[r²SCAN+rVV10 with HSE06 band edges] RbF(100)/Cu3NbSe4(100) interface: ΔE_v (RbF relative to Cu3NbSe4) = -2.94 eV, ΔE_c (RbF relative to Cu3NbSe4) = 2.65 eV
[r²SCAN+rVV10 with HSE06 band edges] Au(100)/PbClF(001) interface (remark: this method failed a lab check: a barrier's change between two metals on one substrate): electron injection barrier = 0.952 eV, hole injection barrier = 3.34 eV
[r²SCAN+rVV10] TaRu(110) on top of Ni3P(101), coincidence cell 2: work of interfacial separation = 4.54 J m-2, shortest interatomic distance across the interface = 2.29 angstrom, Φ(TaRu) − Φ(Ni3P) = -0.314 eV
[r²SCAN+rVV10 with HSE06 band edges] NaBr(100)/ZnSe(100) interface, coincidence cell 2: ΔE_v (NaBr relative to ZnSe) = -2.20 eV, ΔE_c (NaBr relative to ZnSe) = 0.798 eV
[DFT (r2SCAN)] In3Pt10Sn3 (R3m, rhombohedral): net magnetization = 0.00 Bohr magnetons per atom
[r²SCAN+rVV10 with HSE06 band edges] TiIr3(110)/CuAlS2(110) interface (remark: this method failed a lab check: a barrier's change between two metals on one substrate): electron injection barrier = 1.60 eV, hole injection barrier = 1.53 eV
[r²SCAN+rVV10] monolayer BiOCl in contact with Ti(10-11) (remark: the sheet didn't stay whole): unrelaxed work of separation W_sep = 4.49 J m-2, equilibrium interlayer distance d_eq = 1.77 angstrom, WF of the contact = 4.31 eV, vacuum level (VL) shift due to the added sheet = 1.04 eV
[r²SCAN+rVV10] Ni2OTa4 (Fd-3m, cubic), partner: Mg(0001): r2SCAN+rVV10 work of adhesion W_ad with Mg(0001) = 3.42 J m-2